## FrLuS2 [R-3m], (11-20) surface, 4.0 Å film
r²SCAN results
EA: 1.84 eV

## tetragonal YScN2 [I41/amd], (110) slab, 6.6 Å thick layer
AM05 results
EA: 1.76 eV

## monoclinic tellurium disulfide [C2], ultrathin sheet, number of layers: 4
HSE06+D3 results
EA: 3.70 eV

## Hf2PtSe4Te2, Pt_Se (q = 0) (site 3 of 4) in a sheet, 27-atom supercell
WC results
EA: 4.91 eV

## triclinic AsNbO4 [P-1], ultrathin sheet, number of layers: 2
LDA results
EA: 3.71 eV

## hexagonal lead(II) oxide [P63mc], ultrathin sheet, layer count 1
r²SCAN+rVV10 results
EA: 2.13 eV

## monoclinic RbCuTe3 [C2/c], (001) slab, 3.8 Å thick layer
vdW-DF3-opt2 results
EA: 4.19 eV

## hexagonal MgCdZnSe3 [P63mc], (10-10) slab, 3.6 Å thick layer
GAM results
EA: 3.45 eV

## monoclinic TiVO4 [P21/m], (001) slab, 17.9 Å thick layer
GGA-PBEsol results
EA: 4.33 eV

## trigonal potassium hexahydridosilicate, (11-20) slab, 10.6 Å thick layer
GGA-PBEsol results
EA: 2.34 eV

## orthorhombic CsOsNO3 [Pnma], (010) slab, 3.6 Å thick layer
r²SCAN results
EA: 3.46 eV

## monoclinic MgCd4Se5 [Cm], (010) slab, 8.6 Å thick layer
vdW-DF3-opt2 results
EA: 4.50 eV

## cubic Cs2PoI6 [Fm-3m], (111) slab, 13.5 Å thick layer
LDA results
EA: 4.49 eV

## tetragonal ScIn4N5 [I4/m], (100) slab, 10.9 Å thick layer
r²SCAN results
EA: 4.31 eV

## orthorhombic Ag2ClBr [Fmm2], (100) slab, 11.2 Å thick layer
r²SCAN results
EA: 4.35 eV

## PbO2 [C2/m], (001) surface, 8.4 Å film
LDA results
EA: 7.47 eV

## monoclinic Ga2Al5N7 [C2/m], (001) slab, 12.8 Å thick layer
HSE results
EA: 2.72 eV

## Sc2CrH6 [Fm-3m], (111) surface, 3.7 Å film
HLE16 results
EA: 3.40 eV

## orthorhombic Cs2RbI3 [Immm], (100) slab, 5.3 Å thick layer
r²SCAN results
EA: 1.15 eV

## rhombohedral CdZn4Se4Te [R3m], (11-20) slab, 6.1 Å thick layer
r²SCAN results
EA: 3.60 eV

## tetragonal Fr2RbNbTe4 [I-42m], (100) slab, 13.8 Å thick layer
HSEsol results
remark: doubtful: the cells may differ in a second way, such as a distortion that only some of them made, so their differences needn't come from the stated change
EA: 3.48 eV

## tetragonal La2NBi [P4/nmm], (100) slab, 11.9 Å thick layer
r²SCAN results
EA: 2.77 eV

## tetragonal vanadium(III) oxyfluoride [P41212], (001) slab, 12.1 Å thick layer
r²SCAN results
EA: 3.63 eV

## Cs2NiH4 [I4/mmm], (100) surface, 9.1 Å film
HSEsol results
EA: 1.58 eV

## monoclinic W2S3Se [Cm], ultrathin sheet, layer count 1
optB88-vdW results
remark: doubtful
EA: 4.15 eV

## rhombohedral TiSn2S6 [R-3], ultrathin sheet, layer count 1
rev-vdW-DF2 results
EA: 6.45 eV

## orthorhombic ScSeCl [Pmmn], ultrathin sheet, layer count 1
rVV10 results
EA: 4.78 eV

## trigonal SrSbAsO6 [P312], (11-20) slab, 10.2 Å thick layer
HSEsol results
EA: 4.19 eV

## monoclinic SnPtSe4 [C2/m], ultrathin sheet, number of layers: 3
r²SCAN+rVV10 results
EA: 5.01 eV

## Bi4Sb2SeTe8, ultrathin sheet
HSE results
EA: 4.37 eV

## SrBiSe2F, ultrathin sheet
optPBE-vdW results
EA: 4.59 eV

## orthorhombic Ba4AsBr5 [Immm], (100) slab, 4.9 Å thick layer
r²SCAN results
EA: 1.72 eV